Computed values

We ran DFT-PBE on a (111)-oriented cubic BaCl2 surface (17.1-Å-thick slab) and found that its surface energy is 0.17 J/m². We ran SevenNet-l3i5 (machine-learned potential) on a (010)-oriented MgBe3O4 surface [Cm, monoclinic] (7.1-Å-thick slab) and found that its surface energy is 0.77 J/m². We ran MACE-MPA-0 (machine-learned potential) on the (110) surface of AgCoAl [I4mm] (10.2 Å film) and found that its surface energy is 1.39 J/m². We ran rev-vdW-DF2 on a (001)-oriented tetragonal WSi2 surface (3.9-Å-thick slab) (remark: doubtful: it includes the strain energy of another functional's geometry) and found that its surface energy is 2.60 J/m².